DFT results

Within scalar-relativistic r²SCAN, a neutral Pd atom interacting with a neutral Hg atom in vacuum (putative electronic ground state) is found to have an E(next) − E(lowest) for the electron configurations found at R = 0.4 Å of 0.24 eV, an E(next) − E(lowest) for the electron configurations found at R = 0.45 Å of 0.17 eV, an E(next) − E(lowest) for the electron configurations found at R = 0.5 Å of 0.33 eV, an E(next) − E(lowest) for the electron configurations found at R = 1 Å of 0.13 eV, an E(next) − E(lowest) for the electron configurations found at R = 1.1 Å of 0.54 eV and an E(next) − E(lowest) for the electron configurations found at R = 1.2 Å of 0.01 eV.
Within ωB97X-D3(BJ), gaseous Mg(OH)⁻ (singlet, anion of: hydroxomagnesium) is found to have a charge on the Mg atom from Hirshfeld population analysis (HPA) of -0.49 e and a q_Hirshfeld(OH) of -0.51 e.
Within r²SCAN+rVV10, a vacuum-separated HfO₂ (001) slab containing 6 cation planes and constructed from the antipolar orthorhombic structure (space group Pbca) (indexed with a = 10.0 Å, b = 5.2 Å, c = 5.0 Å, clean slab biaxially strained by -1.5%) (remark: this method missed its lab check) is found to have a Δd_1,2/d_bulk (cation layers counted from the surface, average of both surfaces) of -9.6 %, a Δd_2,3/d_bulk (cation layers counted from the surface, average of both surfaces) of 1.9 % and a Δd_3,4/d_bulk (cation layers counted from the surface, average of both surfaces) of 0.1 %.
Within transition-state theory on PBEsol with r²SCAN+rVV10's prefactor, an Ir adatom on Cu(111) (remark: the same calculation in r2SCAN+rVV10 missed its lab check on barriers) is found to have a hopping rate per path in the easiest direction at 25 °C of 5e+10 s⁻¹.
Within ωB97M-V/SMD//B3LYP-D4, the second intermediate in the aqueous cleavage of the Si-Si bond of SiH2(OH)-SiF3 (a cluster model of silicon) by water (3 further explicit waters, in pure water, associative path; at this point: adduct) is found to have a Wiberg bond index (WBI) for the Si-Si bond to the departing group of 0.66, an IAO partial charge of the central Si of 1.04 e and an IAO atomic charge on the departing Si atom of 1.37 e.
Within RPBE, a Ta adatom on Ru(0001) (adsorption only, no surface reaction) (remark: the same calculation in r2SCAN+rVV10 missed its lab check) is found to have a binding energy relative to the free atom (positive = bound) of 7.21 eV.
CH₂C adsorbed on the (131) surface of C54-phase TiSi₂ with mixed Si/Ti termination (lattice parameters a < b < c) was studied in RPBE//rev-vdW-DF2 (remark: the same calculation in rev-vdW-DF2 missed its lab check), where its ΔE_f [CH₄(g)/H₂(g) reference] equals 2.38 eV.
Within r2SCAN, polar orthorhombic (Pca21) HfO₂ with Ti on 6.25% of the cation sites ((111) film, +1% biaxial strain, Hf₃₀Ti₂O₆₄ SQS cell, single domain, axis 1 = long axis, axis 3 ∥ P (fluorite reference)) (remark: not checked against measurements) is found to have an effective piezoelectric coefficient d33,f of a clamped film along the film normal of -2.12 pm/V.
Within r²SCAN-D4/SMD//B3LYP-D4, the aqueous cleavage of the Ga-P bond of Ga(OH)2(H2O)-PH2 (a cluster model of GaP) by HCl (3 further explicit waters, etchant at 1 mol/L, its parts already together, a path on which the metal first binds the new group) (remark: this method missed its lab check; the change with temperature is unreliable; the metal has fewer neighbors than in many solids, so may react far more easily than its film; the metal may hold too few waters; ωB97M-V's barriers on metals are below measured ones) is found to have a common logarithm of the transition-state theory (TST) rate per bond per second with 1 molar pre-associated etchant at 80 °C of 4.4.
The reaction N-H* + SiMe3(NMe2) → N-SiMe3* + HNMe2 (SiMe3(NMe2) = (dimethylamino)trimethylsilane) on amorphous Si3N4 with 4.3 F and 4.3 NH per nm² (1.16 nm² cell, gas at 10 Pa) was studied in transition-state theory on r²SCAN+rVV10 (remark: not checked against measurements; its edge-sharing tetrahedra may be unusually reactive; one patch of a glass that a learned potential made; the slab has a lower form), where its Arrhenius activation energy for product desorption into the gas phase at 250 °C equals 0.34 eV, its log10 of the prefactor of desorption of the gaseous product in s⁻¹ at 250 °C equals 15.9 and its 250 °C desorption rate constant of the gaseous product, as log10(k/s⁻¹) equals 12.6.
[Co(C₃H₄N₂)(H₂O)₅]2+ = [Co(C₃H₄N₂)(OH)(H₂O)₄]+ + H+ (aqueous) (ligand, in any protonation state: pyrazole) was studied in r²SCAN-D4/SMD//B3LYP-D4 with 12 explicit outer waters (remark: the same calculation in ωB97M-V/SMD missed its lab check; the method's mean absolute error on like measurements is 2.6 log units), where its pKa value at 25 °C equals 5.1.
the gas-phase ion-pair formation e⁻ + SnCp → Sn⁺ + Cp⁻ + e⁻ was studied in r²SCAN-D4//ωB97X-D3(BJ) (remark: not checked against measurements), where its thermochemical onset at 0 K equals 7.91 eV.
Within r²SCAN+rVV10, the reaction Zn(NH3)2* + 2 F* → Zn vacancy + ZnF2(NH3)2(g) at a top Zn atom (originally bonded to 4 F and 1 O) on fluorinated wurtzite ZnO (101̄0) surface with an F coverage of 11.9 nm⁻² (1.34 nm² supercell) (remark: not checked against measurements; the surface is metastable, as it has a lower form) is found to have a desorption energy (E_des) of the etch product of 3.52 eV.
Within rev-vdW-DF2, the reaction SiH2Cl2* → SiHCl2* + H* on Mo(110) (remark: not checked against measurements) is found to have a reaction energy for separately adsorbed reactants and products of -0.28 eV.
Within r²SCAN+rVV10 with PBEsol's Born charges and ε∞, perovskite-phase LaAlO₃ (stress-free, space group Imma, pseudocubic axes a ≤ b ≤ c, single domain at 0 K and fixed strain) (remark: its symmetry isn't settled) is found to have a minimum principal static relative permittivity of 25.3, an intermediate principal static dielectric constant of 26.0 and a maximum principal static relative permittivity of 27.4.
A Ga atom (bonded to 5 O; to 4 O without the defect; 2.91 Å from the defect) at interstitial H (charge -1; as a hydroxyl; nearest metals Ga at 2.4 Å, Zn at 2.4 Å, Ga at 2.7 Å, Ga at 2.9 Å and Ga at 2.9 Å) in amorphous Ga-Zn oxide (Ga:Zn = 2:1) was studied in LAK on r²SCAN geometries (remark: such values missed their lab check; a learned potential made the glass; metals trap two of the electrons, and in HSE06 such forms are almost never as stable as charge +1; includes a lasting rearrangement of the glass), where its gallium-71 quadrupolar coupling C_Q equals 15.9 MHz.
Within r²SCAN+rVV10, MoO2Br2 adsorbed on AlN(0001) with 0.75 ML NH₂ + 0.25 ML NH₃ on the surface Al atoms (surface cell area 1.00 nm²) (remark: not checked against measurements; includes a surface proton's move; the polar slab has an unscreened field) is found to have a molecular adsorption energy (negative if bound) of -0.82 eV.
Within r²SCAN+rVV10, the reaction MoOF4 → MoOF3* + F* at a full inhibitor layer of aniline (bound by aniline → C6H6N* + ½ H2; 4.5 per nm²), less one molecule per cell, on clean (100)-oriented TiN surface (surface cell area 1.78 nm²) (remark: not checked against measurements) is found to have a reaction energy before product desorption, relative to the separated reactants of -4.73 eV.
O on N's site next to a vacancy of Ga in wurtzite GaN [P63mc] (charge 0, spin 1, about Cs symmetry, nucleus: Ga with 4 N at 1.92 to 1.95 Å, 1.92 Å from the atom with the most spin, mean of 2 alike, the lower in isotropic coupling's size of 2 such) was studied in DD-PBE0 on HSE06 geometries (remark: the ground state is unsure), where its ⁶⁹Ga quadrupole coupling constant equals 10.7 MHz and its Voronoi atomic spin population ρ equals -0.004 electrons.
the gas-phase dissociative ionization e⁻ + SiI4 → SiI3⁺ + I + 2 e⁻ was studied in CCSD(T)//ωB97X-D3(BJ) (remark: not checked against measurements), where its thermochemical onset at 0 K equals 9.93 eV.
Within HSE06-D3(BJ) on r²SCAN+rVV10 geometries, an antiparallel bilayer of HfS2 in AbC AcB stacking (at -2% biaxial strain, sites lettered from the bottom, anions in capitals) (remark: not checked against measurements) is found to have a ΔV (top vacuum − bottom vacuum) of 38.7 mV.
The reaction O-[C8H11O2Si]* + Ru(EtCp)2 → O-Ru(EtCp)* + [C8H11O2Si]EtCp (Ru(EtCp)2 = bis(ethylcyclopentadienyl)ruthenium) at a full inhibitor layer of trimethoxy(phenyl)silane (bound by SiPh(OMe)3 + H* → SiC8H11O2* + CH4O; 2.1 per nm²), less one molecule per cell, on amorphous SiO2 with 4.1 OH per nm² (1.45 nm² cell, gas at 10 Pa) was studied in transition-state theory on optB88-vdW//r²SCAN+rVV10 (remark: not checked against measurements; a higher saddle may lie on the way; from a constrained structure, not a true saddle; one patch of a glass that a learned potential made; the reference layer relaxed to a lower form; the slab has a lower form; with estimated vibrations), where its log10 of the net turnover frequency in s⁻¹ at 150 °C, neglecting competing reactions equals -41.4, its log10 of the net turnover frequency in s⁻¹ at 250 °C, neglecting competing reactions equals -33.6 and its log10 of the net turnover frequency in s⁻¹ at 350 °C, neglecting competing reactions equals -28.5.
A Zn atom (bonded to 4 O; 3.74 Å from the defect) at an O vacancy holding two H (charge +2; as one H on metal and a hydroxyl; the missing O was bonded to 2 In and 1 Zn; nearest metals In at 2.1 Å, In at 2.1 Å, Zn at 2.6 Å, Zn at 3.6 Å and Zn at 3.6 Å) in amorphous InGaZnO4 of low density (5.53 g/cm³) was studied in LAK on r²SCAN geometries (remark: such values missed their lab check; a learned potential made the glass), where its ⁶⁷Zn quadrupolar coupling constant C_Q equals 27.1 MHz.
the reaction MoO(NH3)Cl* → MoO(HCl)(NH2)* on Mo/N-terminated β-Mo2N(001) was studied in optB88-vdW//rev-vdW-DF2 (remark: this method puts whole depositions too far uphill), where its reaction energy for separately adsorbed reactants and products equals 2.11 eV.
Within DD-RSH-CAM, interstitial N in bixbyite In2O3 [Ia-3] (remark: a lower state may be missing; the host's gap may be too wide; this method missed its lab check) is found to have a (2+/3+) defect level above the top of the valence band of 1.73 eV and a (2+/3+) defect level below the bottom of the conduction band of 1.94 eV.
Within harmonic transition-state theory on rev-vdW-DF2, the reaction Al(C2H5)(acac)* → Al(acac)* + C2H5* on Al-terminated θ-CuAl2(001) (acac: acetylacetonate) (remark: this method missed its lab check on barriers) is found to have a log₁₀ of the forward rate constant k_f (s⁻¹) at 200 °C of 0.8, a log₁₀ of the forward rate constant k_f (s⁻¹) at 300 °C of 2.9 and a log₁₀ of the forward rate constant k_f (s⁻¹) at 400 °C of 4.4.
Within r²SCAN on r²SCAN+rVV10 geometries, the magnesium–oxygen vacancy pair (Mg on the Ti site) located at the 180° (100) domain boundary in tetragonal PbTiO₃ (ab plane clamped to a SrTiO₃ substrate, net defect charge 0, positions (0.5, 0.5, 0.5) and (0.5, 0.5, 0) in the non-polar parent unit cell, 65 Å² of wall per defect pair, wall kept flat as it moves) (remark: not checked against measurements) is found to have a domain-wall motion barrier without the defect, for the same wall area of 0.331 eV.
Within r²SCAN+rVV10 with HSE06 band edges, a substitutional Se impurity at the S site (Se(S)) in tungstenite (WS₂) [P6₃/mmc] is found to have a stable dopant charge state q (the only one) of 0.00 e.
Ti substituting for Al at the Σ3 (111)[1-10] symmetric tilt grain boundary in CsCl-type IrAl (one solute atom per 0.62 nm²) was studied in PBEsol (remark: not checked against measurements; the fracture surfaces are metastable), where its Rice-Wang ΔW_sep per solute, no solute migration to a better surface site after cleavage (< 0 embrittling) equals 0.79 eV.
An O atom (bonded to 3 In and 1 Ga; 3.84 Å from the defect) at interstitial H (charge -1; as H on metal; nearest metals Ga at 1.6 Å, In at 2.5 Å, In at 2.7 Å, Ga at 3.2 Å and Ga at 3.3 Å) in amorphous In-Ga-Zn-O (In:Ga:Zn = 3:2:1) was studied in LAK on r²SCAN geometries (remark: such values missed their lab check; a learned potential made the glass; usually not the lowest form at this charge; includes a lasting rearrangement of the glass), where its ¹⁷O QCC (C_Q) equals -2.26 MHz.
Within r²SCAN-D4/SMD//B3LYP-D4 with no outer waters, the ligand exchange [Cd(H₂O)₇]²⁺ + C₃H₃N₂⁻ ⇄ [Cd(C₃H₄N₂)(OH)(H₂O)₄]⁺ + 2 H₂O in aqueous medium (ligand, in any protonation state: imidazole) (remark: the same calculation in ωB97M-V/SMD missed its lab check; the method's mean absolute error on like measurements is 8.8 log units) is found to have a base-10 logarithm of the binding constant K at 25 °C of 11.8.
wurtzite Al0.75Sc0.25N with Zn on 2.08% of the cation sites and Si on 2.08% of the cation sites (stress-free, one quasi-random Al34Sc12SiZnN48 cell) was studied in HSE06 (remark: the same calculation in r2SCAN+rVV10 missed its lab check), where its square of the thickness-mode electromechanical coupling factor k_t equals 14.9 %.